Computed values

We ran HSE06 on r²SCAN geometries on an O atom (bonded to 4 In; to 3 In without the defect; 3.18 Å from the defect) at an O vacancy (charge 0; the missing O was bonded to 1 In, 1 Ga and 1 Zn; nearest metals Zn at 1.6 Å, Ga at 1.8 Å, In at 2.5 Å, Zn at 2.6 Å and In at 3.1 Å) in amorphous InGaZnO₄ with a low mass density of 5.24 g cm⁻³ (remark: such values missed their lab check; a learned potential made the glass) and found that its C_Q(¹⁷O) is -4.06 MHz.